Calculated properties

r2SCAN+rVV10 with independent particles and HSE06's gap, where absorption reaches 1 per μm gives NbOBrCl (C2) (remark: by direct transitions alone, 0.27 eV above the indirect gap) a photon energy at α = 1 × 10⁴ cm⁻¹ of 2.07 eV. r2SCAN+rVV10 with independent particles and HSE06's gap, where absorption reaches 1 per μm gives SnBrCl (Pnma) (remark: by direct transitions alone, 0.36 eV above the indirect gap) a photon energy at α = 1 × 10⁴ cm⁻¹ of 3.91 eV. r2SCAN with independent particles and G0W0's gap, where absorption reaches 1 per μm gives LuAs2P3 (No. 11) (gap: G0W0, wavelength: 1064, thickness: 500) (remark: by direct transitions alone, 0.44 eV above the indirect gap) a photon energy at α = 1 × 10⁴ cm⁻¹ of 1.05 eV. r2SCAN+rVV10 with independent particles and HSE06's gap, where absorption reaches 1 per μm gives CsBrF (I4/mmm) (remark: by direct transitions alone, 0.36 eV above the indirect gap) a photon energy at α = 1 × 10⁴ cm⁻¹ of 4.21 eV. an independent-particle absorption spectrum (r2SCAN+rVV10, shifted to HSE06's gap) gives 2H-LiNbS<sub>2</sub> (remark: by direct transitions alone, 0.85 eV above the indirect gap) a photon energy at α = 1 × 10⁴ cm⁻¹ of 1.99 eV. r2SCAN with independent particles and r2SCAN's gap, where absorption reaches 1 per μm predicts that Ba2Zn2As2O (C2/m) (remark: by direct transitions alone, 0.51 eV above the indirect gap) has a photon energy at α = 1 × 10⁴ cm⁻¹ of 1.61 eV. r2SCAN with independent particles and HSE06's gap, where absorption reaches 1 per μm predicts that NaCaCuO2 (I4mm) (gap: HSE06, wavelength: 589, thickness: 500) (remark: by direct transitions alone, 0.82 eV above the indirect gap) has a photon energy at α = 1 × 10⁴ cm⁻¹ of 3.91 eV. r2SCAN+rVV10 with independent particles and HSE06's gap, where absorption reaches 1 per μm predicts that CsInBr3 (Fm-3m) (gap: HSE06, wavelength: 589, thickness: 500) (remark: by direct transitions alone, 0.75 eV above the indirect gap) has a photon energy at α = 1 × 10⁴ cm⁻¹ of 1.82 eV.